Crystal; Space group; System; Theory; Remark; Result
cubic LaFeTe3; Pm-3m, No. 221; -; PBE; -; calculated band gap 0.00 eV
hexagonal CaCdGeP2; P6_3mc, No. 186; -; PBE; -; "elastic constant C44 20.67 GPa; Poisson's ratio (Hill average) 0.281; longitudinal speed of sound in a polycrystal 4.628 km/s; transverse speed of sound in a polycrystal 2.553 km/s; elastic Debye temperature 293.0 K"
orthorhombic Pb2SnS2Te; Immm, No. 71; -4.5% (001) biaxial strain; PBE; -; volume 27.2 Å³/atom
orthorhombic Li7Pb2; Cmmm, No. 65; -; PBE; -; density of states within about 0.4 eV of the Fermi level 0.204 states/eV per atom
Pd2GeSi; Pmn21; -; r²SCAN; doubtful: it includes the strain energy of another functional's geometry; formation energy -0.46 eV/atom
TaNb3S8; P3m1; on the lattice of TaNb3Se8; PBE+D3(BJ); -; calculated band gap 0.00 eV
Mo3Se5S; -; atomically thin sheet, ε_biax = -0.75% in plane; PBE; -; "energy relative to the unstrained cell 1.771 meV/atom; mean in-plane stress, positive in tension -1.069 N/m"
hexagonal Fe3Cu7Sn3; P6_3, No. 173; -; PBE; -; net magnetic moment 0.00 μB/atom